{"formula": "LaMoO4F", "sg": "C2/m", "case": "N substituting for O (site 1 of 3), 1 in 16", "xc": "HSE06 hybrid DFT", "theoretical gap between the highest occupied and lowest unoccupied levels [eV]": 2.426, "net spin magnetic moment per cell [μB]": 1, "maximum site-projected spin moment [μB]": 0.581}
{"formula": "ScInSe2", "sg": "R-3m", "xc": "WC", "theoretical gap between the highest occupied and lowest unoccupied levels [eV]": 0.105}